Simulation summary

Task: estimate the HSE06 + Boltzmann transport with a constant mean free path result for AsCu2 [P4/nmm] (r2SCAN lattice parameters and atomic positions) (remark: the same calculation in r2SCAN missed its lab check).
Answer: apparent carrier density from the size of the mean Hall coefficient at 295 K 8.49 ×10²² cm⁻³ and Hall mobility at 295 K per nm of mean free path 0.689 cm²/(V s)

Q: What does r²SCAN on r²SCAN+rVV10 geometries give for a surface N atom (bonded to 2 H and Si, and to Mo of the adsorbate; donating 2 H bonds to N; 0.7 Å below the adsorbate-free surface's top heavy atom) beside intact adsorbed Mo(NMe2)4 on amorphous Si3N4 with 4.3 NH2 and 4.3 NH per nm² (coverage 0.86 per nm²) (remark: one small patch, and a learned potential made the glass; the surface is metastable, as it has a lower form; partly dissociated, with a bond stretched by over 18%; a bond of the surface opens)?
A: The Bader charge of N (ground state) is -1.69 e and the Bader charge of N (with the core hole, counting its charge) is -1.55 e.

Q: What does harmonic transition-state theory on r²SCAN+rVV10//rev-vdW-DF2 give for the reaction Ir(EtCp)(chd)* → Ir(cyclo[C(CHCH3)CHCHCHCH])(chd)* + H* on Ir(111) precovered with 7.4 O per nm² (1.61 nm² cell, chd: 1,3-cyclohexadiene) (remark: the same calculation in rev-vdW-DF2 missed its lab check on clean surfaces' barriers; includes a transfer of charge that depends on the cell, and is probably overstated; an adsorbed state may be short-lived; the barrier may be too high, as the path starts above the reactants' lowest state; may be too fast, as any rise to the separated fragments isn't counted)?
A: The log10 of the forward rate constant in s⁻¹ (200 °C) is 4.4, the log10 of the forward rate constant in s⁻¹ (300 °C) is 5.7 and the log10 of the forward rate constant in s⁻¹ (400 °C) is 6.7.

Task: estimate the r²SCAN+rVV10 result for initially bare α-quartz SiO2(0001), closed by siloxane bridges, after adsorbing 2.8 HCl per nm² (1.44 nm² cell) (remark: a rebuilt layer, which a real surface needn't reach; from a provisional projection).
Answer: mean Cl-Si ICOHP (added Cl bonded to 1 Si) -8.38 eV and mean Cl-Si bond order ICOBI (added Cl bonded to 1 Si) 0.93